First-principles data

Formula	Space group	Case	Method	Remark	Result	measured
polar orthorhombic ZrO$_{2}$ with Ti substituting for 6.25% of the cations	-	(001)-oriented film at +1% epitaxial strain, biaxial, one Zr$_{30}$Ti$_{2}$O$_{64}$ special quasirandom structure, uniform switching through the t-phase	r2SCAN	not checked against measurements; the tetragonal structure is distorted	total energy change on polarization reversal with the dopant configuration frozen 3.6 meV per formula unit; ½ΔP on switching, c-axis component 43.5 μC/cm2	-
fluorinated monoclinic HfO2(-111), with 18.3 F per nm²	-	F atom (bonded to 2 Hf of the surface) of reacted F2 (split into 2 × F (on Hf)), coverage 0.76 per nm²	r²SCAN on r²SCAN+rVV10 geometries	the surface is metastable, as it has a lower form; other products may be lower	initial-state Bader charge of F (no core hole) -0.72 e; atoms-in-molecules (AIM) charge on F with the core vacancy present and its charge counted 0.00 e; gain in QTAIM electron population of the adsorbate due to the core hole (exaggerates the charge transfer) 0.30	-
amorphous multicomponent oxide with In, Ga and Zn cations in a mole ratio of 2:1:1	-	O atom (bonded to 2 In and 1 Zn; to 3 In and 1 Zn without the defect; 3.81 Å from the defect) at an O vacancy holding one H (charge -1; as H on metal; the missing O was bonded to 4 In; nearest metals In at 1.9 Å, In at 2.4 Å, In at 2.7 Å, In at 2.9 Å and In at 3.5 Å)	r2SCAN	not checked against measurements; a learned potential made the glass; it may ionize in a larger cell; metals trap two of the electrons, and in HSE06 such forms are almost never as stable as charge +1; without the cell's charged background, about 0.2 eV higher per unit of positive charge; with the core hole its sign may differ	O 1s binding energy shift in the initial-state approximation, relative to the O mean in the pristine film -0.51 eV; O 1s binding energy shift without final-state effects, relative to the same atom in the absence of the defect -0.34 eV	-
ZrI3 adsorbed on Si-terminated ZrSi2(021) (axes c < a < b)	-	-	detailed balance with unit sticking on rev-vdW-DF2	this method missed its lab check on binding energies	log10 k$_{des}$ (s⁻¹) at 200 °C -24.2; log10 k$_{des}$ (s⁻¹) at 300 °C -16.9; log10 k$_{des}$ (s⁻¹) at 400 °C -11.7	-
H-adsorbed a-InGaZnO$_{4}$ (surface density 5.2 H nm⁻², no preadsorbed species)	-	1.16 nm² surface cell	HSE06//r²SCAN+rVV10	a rebuilt layer, which a real surface needn't reach; one patch of a glass that a learned potential made	change in the vacuum level from the unmodified surface, with potentials aligned deep in the slab -0.91 eV	-
hydroxylated monoclinic ZrO2(-111), with 4.5 bridging OH per nm²	-	reaction HfCp(OMe)3 → Hf(C5H5)(OMe)2* + OMe* (with one of the surface's OH pulled off it and onto the Hf; HfCp(OMe)3 = (cyclopentadienyl)trimethoxohafnium), 1.33 nm² cell	ωB97M-V//r²SCAN+rVV10	r2SCAN+rVV10 missed its lab check on barriers; includes a rearrangement of the surface	activation barrier from the adsorbed state 1.20 eV	-
Cu	Fm$\bar{3}$m, cubic	(354) surface, stepped surface with (111) terraces, unreconstructed	PBEsol	not checked against measurements	work function 4.7 eV	Cu (Fm-3m): work function 4.48 eV
GaN	-	hydrogen interstitial paired with a missing gallium atom, charge -2, atom: N with 1 H at 1.04 Å and 3 Ga at 1.94 to 1.95 Å, 1.0 Å from the defect	PBEsol ΔSCF on r²SCAN geometries	such values missed their lab check	N 1s core-level binding energy shift from the defect-free crystal -0.17 eV	-
alpha-Ga2O3	R-3c	As on Ga's site, neutral, 1e20 defects/cm³, averaged over directions	PBEsol (partly with r²SCAN force constants) + T-matrix and Boltzmann transport	the same calculation in r2SCAN missed its lab check; may not be converged in the phonon mesh	lattice thermal conductivity at 300 K with a boundary scattering length of 20 nm 5.42 W/m·K; lattice thermal conductivity at 300 K with a boundary scattering length of 100 nm 8.19 W/m·K; lattice thermal conductivity at 300 K with a boundary scattering length of 1000 nm 11.9 W/m·K	-
gaseous ReOF2	-	name: difluorooxorhenium	CCSD(T)//ωB97X-D3(BJ)	not checked against measurements; a ground state's spin is unsure; spin-contaminated	anion vertical detachment energy 2.56 eV	-
initially bare Pt(111), after adsorbing 15.0 Cl per nm²	-	removal of one surface atom as PtCl2(g), 0.80 nm² cell	rev-vdW-DF2//r²SCAN+rVV10	not checked against measurements; a rebuilt layer, which a real surface needn't reach; an upper bound	energy cost of removal at the easiest site found, with any ligands abstracted from the surface 2.46 eV	-
one potassium atom on an unsupported 1H-WSe$_{2}$ monolayer with two neighbouring selenium vacancies on the upper side	-	-	HSE06+rVV10 on r²SCAN+rVV10 geometries	not checked against measurements	E$_{a}$ for penetration of the sheet from above, from the landing site 7.93 eV; through-sheet diffusion barrier from below, starting at the landing site 7.43 eV	-